First-principles data

r2SCAN meta-GGA predicts that Mn substituting for Cu in La2Pd2Cu in C2/m (1 in 6) has a unit-cell edge length a of 9.754 Å, a lattice parameter b of 5.692 Å, a unit-cell parameter c of 4.583 Å, an avg. dopant–NN distance (4 neighbors) of 2.708 Å and a per-atom volume change ΔV/V0 of 0.902 %.
r2SCAN meta-GGA gives Ba2GeBi2 (010) in C2/m, no. 12 (4.6 Å thick layer) a surface energy per unit area of 0.42 J m⁻².
r2SCAN meta-GGA predicts that NiV in P4/nmm, no. 129 has a density of electronic states g(E) within roughly 0.2 eV on either side of the Fermi level of 0.767 states/eV per atom and a mean carrier speed at the Fermi energy of 3.074 10⁵ m/s.
DFT (PBEsol) predicts that BiAuCa (110) in F-43m, no. 216 (9.7 Å thick layer) has a surface energy per unit area of 0.74 J m⁻².
SevenNet-l3i5 (machine-learned potential) predicts that Sc3As2S (010) in Immm, no. 71 (5.3 Å thick layer) has a surface energy per unit area of 0.50 J m⁻².
vdW-DF-C09 gives InCa3N3 in Cmcm, no. 63 (remark: doubtful: it includes the strain energy of another functional's geometry) a formation energy per atom of -0.99 eV atom⁻¹.
DFT (PBEsol) gives Ga2AgPd2Sc in P-3m1, no. 164 (remark: without LO-TO splitting) a highest-frequency Γ mode without LO–TO splitting of 239 cm⁻¹.
SevenNet-l3i5 (machine-learned potential) gives the neutral O self-interstitial (O_i) in hexagonal Pm2O3 (30-atom cell, Pm-rich growth conditions) a formation energy E_f of 7.07 eV.
HISS gives ScKS2 (11-20) in R-3m, no. 166 (7.6 Å thick layer) a calculated minimum direct band gap of 3.732 eV.
r2SCAN meta-GGA predicts that the neutral Na self-interstitial (Na_i) in Ti5NaSe8 in C2/m, no. 12 (28 atoms/cell) has a density of electronic states g(E) within roughly 0.4 eV on either side of the Fermi level of 0.651 states/eV per atom.
HSE06 hybrid DFT predicts that a neutral Fe-on-Ni antisite defect (FeNi) in NiFeSr2O6 in Fm-3m, no. 225 (40 atoms/cell) (remark: doubtful) has a total spin magnetic moment of the cell of 20 μB.
r²SCAN+rVV10 gives the (100) surface of Ni2CuAl in I4/mmm (7.4 Å film) an electron work function of 4.80 eV.
r²SCAN+SOC gives TaW2 in P63/mmc a density of electronic states g(E) within roughly 0.4 eV on either side of the Fermi level of 0.732 states/eV per atom.
HSE06 hybrid DFT predicts that a neutral Mo monovacancy (VMo) in Cr5Mo4 in I4/mmm, no. 139 (27-atom cell, Mo-rich growth conditions) (remark: doubtful: it includes the strain energy of another functional's geometry) has a formation energy E_f of 3.71 eV.
r2SCAN meta-GGA predicts that HfNiAs2 (001) in Pnma, no. 62 (13.0 Å thick layer) has a density of electronic states g(E) within roughly 0.2 eV on either side of the Fermi level of 0.542 states/eV per atom.
r2SCAN meta-GGA predicts that Al substituting for In in Sc3InGaN5 in Imm2 (1 in 5) has a unit-cell edge length a of 3.156 Å, a lattice parameter b of 4.506 Å, a unit-cell parameter c of 15.71 Å, an avg. dopant–NN distance (6 neighbors) of 2.164 Å and a per-atom volume change ΔV/V0 of -0.964 %.
r2SCAN meta-GGA predicts that Al2PtNi5 in I4/mmm, no. 139 has an atomic volume of 11.7 Å³ per atom.
HSE06 hybrid DFT predicts that Ag substituting for Sb in SnSb2Te4 in R-3m (1 in 8) has a calculated widest DOS gap near the Fermi level EF of 0.565 eV and a calculated E_gap (HOMO-LUMO) of 0.000 eV.
r2SCAN meta-GGA gives InPt2Np2 (100) in P4/mbm, no. 127 (3.8 Å thick layer) a calculated energy band gap of 0.00 eV.
r2SCAN meta-GGA gives Cr5B2Ge in I4/mcm, no. 140 a density of electronic states g(E) within roughly 0.4 eV on either side of the Fermi level of 0.961 states/eV per atom.
r²SCAN+SOC gives Ag2Ba2S2Se (001) in C2/m, no. 12 (17.8 Å thick layer) a VBM depth below vacuum of 4.43 eV.
SCAN+rVV10 gives the (100) surface of MgY2Cu2 in P4/mbm (3.8 Å film) (remark: doubtful: it includes the strain energy of another functional's geometry) a surface energy per unit area of 1.41 J m⁻².
r2SCAN meta-GGA gives VSnO4 in I41md a calculated energy band gap of 0.55 eV.
HSE06 hybrid DFT gives Fe at the Co position (Fe_Co) (next to 5 Si and 3 V) in Co2VSi3 in R3m, no. 160 (site fraction 1/8) an energy of substitution of 1.29 eV.